Simulation summary

Q: What does optB88-vdW//rev-vdW-DF2 give for the elementary step CH3OH(ad) → CH2OH(ad) + H(ad) on acac-modified Rh(211) (ligand density 1.7 nm⁻²) (1.78 nm² cell, acac: acetylacetonate) (remark: not checked against measurements)?
A: The ΔrE for separately adsorbed species is -0.03 eV.